First-principles data

| Compound | Case | Method | Remark | Thermochemical threshold energy at 0 K [eV] |
|---|---|---|---|---|
| gas-phase electron-impact dissociative ionization e + AlBrI → AlBr⁺ + I + 2e | - | PBE0-D3(BJ)//ωB97X-D3(BJ) | not checked against measurements | 10.72 |
| gas-phase ion-pair formation e⁻ + In(O)Me → InMe⁺ + O⁻ + e⁻ | - | ωB97M-V//ωB97X-D3(BJ) | not checked against measurements | 9.22 |
| electron-impact dissociative attachment of BH3(NH3) gas forming BH2(NH3) and H⁻ | - | CCSD(T)//ωB97X-D3(BJ) | not checked against measurements | 3.60 |
| the gas-phase dissociative electron attachment e⁻ + SiCl3(OtBu) → SiCl2(OtBu) + Cl⁻ | - | r2SCAN-D4//ωB97X-D3(BJ) | not checked against measurements | 1.09 |
| gas-phase dissociative electron attachment e⁻ + TaCl3(NMe2) → TaCl3 + NMe2⁻ | - | ωB97M-V//ωB97X-D3(BJ) | not checked against measurements; a ground state's spin is unsure; spin-contaminated | 3.23 |
| gas-phase ion-pair formation e⁻ + Ta(SiMe3)F4 → Ta(SiMe3)F3⁺ + F⁻ + e⁻ | - | ωB97M-V//ωB97X-D3(BJ) | not checked against measurements | 9.35 |
| NO2⁻ formation through loss of neutral OH in DEA to gaseous HNO3 | parent molecule: nitric acid | PBE0-D3(BJ)//ωB97X-D3(BJ) | not checked against measurements | 0.05 |
| gas-phase dissociative ionization e⁻ + Ni(MeCp)F → Ni(MeCp) + F⁺ + 2 e⁻ | - | B2GP-PLYP-D3(BJ)//ωB97X-D3(BJ) | not checked against measurements | 22.06 |